{"formula": "the sixth transition state in the aqueous cleavage of the Si-N bond of Si(CH3)(NH2)2-NHSiH3 (a cluster model of SiCN) by HF", "case": "3 further explicit waters, etchant at 1 mol/L, associative path; at this point: H transfer", "xc": "ωB97M-V/SMD//B3LYP-D4", "Wiberg bond order between the central Si and the leaving N": 0.38, "q_IAO(central Si) [e]": 1.69, "IAO charge q(N) of the leaving atom [e]": -0.92}
{"formula": "one Ni adatom on unsupported graphene with a divacancy whose 4 edge carbons are replaced in alternation by N and O", "xc": "HSE06+rVV10 on r2SCAN+rVV10 geometries", "remark": "the same calculation in r2SCAN+rVV10 missed its lab check", "−ΔE_ads at the most stable site, relative to the free atom [eV]": 3.92, "energy of the most strongly bound site measured from the adatom state on the pristine sheet [eV]": -3.35}
{"formula": "gaseous Ir(EtCp)(CO)⁺", "case": "doublet, cation of: carbonyl(ethylcyclopentadienyl)iridium", "xc": "ωB97X-D3(BJ)", "energy of zero-point vibrations [eV]": 4.086}
{"formula": "HCHO on the mixed aluminum/scandium-terminated Al3Sc (111) surface", "xc": "optB88-vdW//rev-vdW-DF2", "remark": "the same calculation in rev-vdW-DF2 missed its lab check on binding energies", "harmonic free energy of adsorption at 10 Pa and 200 °C [eV]": -0.94, "harmonic free energy of adsorption at 10 Pa and 300 °C [eV]": -0.68, "harmonic free energy of adsorption at 10 Pa and 400 °C [eV]": -0.43}
{"formula": "α-Al2O3", "sg": "R-3c", "case": "P-for-Al substitution, q = -2, P relaxed off-site, no electron–phonon scattering, defect density 1e20 cm⁻³, isotropic average", "xc": "r2SCAN + T-matrix and Boltzmann transport", "remark": "this method missed its lab check on dopants that give free carriers; the defect's scattering is probably a little low", "thermal conductivity (lattice part, 200 K) [W/m-K]": 42.8, "thermal conductivity (lattice part, 400 K) [W/m-K]": 20.4, "thermal conductivity (lattice part, 600 K) [W/m-K]": 14.3}
{"formula": "Al(111) with 0.9 I per nm² on its terrace", "case": "etch step *AlI + *I → AlI2(g) (the Al is an adatom, and takes I from the terrace), 1.10 nm² cell", "xc": "r2SCAN+rVV10", "remark": "the saddle may be that of another motion", "r(Al-I) at the TS, bond formed [Å]": 4.18, "r(Al-I) at the TS, bond broken [Å]": 3.28, "lower bound on the barrier's imaginary frequency along the reaction coordinate at the transition state [cm^-1]": 18}
{"formula": "isolated neutral Cl–Cu atom pair", "case": "pair energy minus the sum of the isolated-atom energies, lowest state found", "xc": "scalar-relativistic r2SCAN", "remark": "not checked against measurements", "pair potential V(r) at r = 1.1 Å [eV]": 36.59, "pair potential V(r) at r = 1.2 Å [eV]": 21.87, "pair potential V(r) at r = 1.3 Å [eV]": 12.15, "pair potential V(r) at r = 1.4 Å [eV]": 5.770, "pair potential V(r) at r = 1.5 Å [eV]": 1.664, "pair potential V(r) at r = 1.6 Å [eV]": -0.904}
{"formula": "gaseous Co(CO)2(NO)(OH2)", "case": "name: aquadicarbonyl(nitrosyl)cobalt", "xc": "ωB97M-V without VV10//ωB97X-D3(BJ)", "remark": "spin-contaminated", "magnitude of the dipole moment [D]": 4.07}
{"formula": "HCOOH* + O* → HCOO* + OH* on Ru(0001) predosed to 11.8 O per nm²", "case": "1.02 nm² surface supercell", "xc": "harmonic transition-state theory on RPBE//rev-vdW-DF2", "log10 of the forward rate constant in s⁻¹ at 200 °C, per site at unit coverages": 4.5, "log10 of the forward rate constant in s⁻¹ at 300 °C, per site at unit coverages": 5.8, "log10 of the forward rate constant in s⁻¹ at 400 °C, per site at unit coverages": 6.7, "log10 kb (s⁻¹ per site, unit coverages) at 300 °C": 7.6}
{"formula": "Si(nPr)(OMe)3 adsorbed on amorphous SiO2 with 4.1 Si-CH3 per nm²", "case": "non-dissociative adsorption, θ = 0.69 nm⁻²", "xc": "HSE06-D3//r2SCAN+rVV10", "remark": "not checked against measurements; one small patch, and a learned potential made the glass", "E_ads (negative for stable adsorption) [eV]": -0.83}
{"formula": "amorphous InGaZnO4", "case": "O atom (neighbours Ga at 1.84 Å (which has 4 O), In at 2.06 Å (4 O), In at 2.22 Å (6 O); 2.46 Å from the defect) at an O vacancy (charge +2; the missing O was bonded to 2 In and 1 Ga; nearest metals Ga at 2.1 Å, In at 2.5 Å, In at 2.5 Å, Ga at 2.6 Å and Ga at 3.3 Å), 1 eV broadening, energy scale calibrated to ZnO's measured peak", "xc": "r2SCAN with half a core hole", "remark": "not checked against measurements; a learned potential made the glass", "O K-edge absorption cross section at the 1st of 2 peaks [Mb]": 1.07, "X-ray absorption cross-section σ at the 2nd of 2 O K-edge peaks [Mb]": 0.75}
{"formula": "SiH3(NiPr2) on beta-Si3N4 (0001) having 6.0 OH/nm² plus 6.0 NH/nm²", "case": "non-dissociative adsorption, θ = 0.67 nm⁻²", "xc": "r2SCAN+rVV10", "remark": "the surface is metastable, as it has a lower form", "net Bader charge of the adsorbate [e]": 0.09, "vacuum level shift upon adsorption [eV]": -0.88}
{"formula": "CH2CNHCH/Rh(111)", "xc": "rev-vdW-DF2", "net Bader charge of the adsorbate [e]": -0.17, "ΔWF on adsorption, 1.01 nm² per adsorbate [eV]": -1.11, "highest harmonic wavenumber of the adsorbate [cm^-1]": 3349}
{"formula": "amorphous In-Ga-Zn oxide (In:Ga:Zn = 3:1:2)", "case": "O atom (bonded to 2 In and 1 Zn; 2.93 Å from the defect) at interstitial H (charge -1; as H on metal; nearest metals Zn at 1.7 Å, In at 1.9 Å, In at 2.8 Å, Zn at 3.0 Å and Zn at 3.2 Å)", "xc": "r2SCAN", "remark": "not checked against measurements; a learned potential made the glass; usually not the lowest form at this charge; includes a lasting rearrangement of the glass; without the cell's charged background, about 0.2 eV higher per unit of positive charge; with the core hole its sign may differ", "initial-state O 1s core-level binding energy shift relative to the O average in the defect-free film [eV]": -0.73, "defect-induced initial-state shift in the O 1s binding energy of the same atom [eV]": 0.01}
{"formula": "aqueous Si(CH2SiH3)(OH)2-CH2SiH3 + HF reaction (Si-C cleavage, SiC or SiCO cluster model)", "case": "3 more waters included explicitly, 1 mol dm⁻³ etchant, proceeds dissociatively", "xc": "ωB97M-V/C-PCM//B3LYP-D4", "remark": "this method missed its lab check", "Gibbs free energy of the reactant complex relative to the separated reactants at 25 °C [kJ/mol]": 20.5, "Gibbs energy of the first transition state relative to the separated reactants (Si-C breaks and H transfer, 25 °C) [kJ/mol]": 154.8, "Gibbs energy of the first intermediate relative to the separated reactants (with the bond broken and nothing in its place, 25 °C) [kJ/mol]": 115.3, "free energy at 25 °C of the second activated complex (2 hydrogen transfers) relative to the sum of the individual reactant free energies [kJ/mol]": 135.5, "G(INT2) − G(separated reactants) at 25 °C (bond cleaved, no new bond in its place) [kJ/mol]": 129.0, "ΔG(separated reactants → product complex) at 25 °C [kJ/mol]": -86.7}
{"formula": "model 2 of the a-SiO2/a-InGaZnO4 interface with a nearby oxygen vacancy", "case": "z = 1.7 Å into a-SiO2 (z = 0 at interface 1), bonding neighbors: 2 Si", "xc": "TASK", "remark": "one site in one model; includes a wider rearrangement of the stack; not converged with the cell's size; the same calculation in HSE06 missed its lab check", "E(+2/0) − EV, with EV of amorphous InGaZnO4 [eV]": 1.30}